According to HSE06 on r²SCAN geometries, an O atom (bonded to 1 In and 2 Ga; 2.55 Å from the defect) at an O vacancy holding one H (charge -1; as H on metal; the missing O was bonded to 2 In and 1 Zn; nearest metals Zn at 1.4 Å, Ga at 1.5 Å, In at 2.4 Å, Zn at 2.9 Å and Zn at 3.5 Å) in amorphous InGaZnO4 (cooled at 3 K/ps) (remark: such values missed their lab check; a learned potential made the glass; metals trap two of the electrons, and in HSE06 such forms are almost never as stable as charge +1) has a C_Q(¹⁷O) of 5.44 MHz.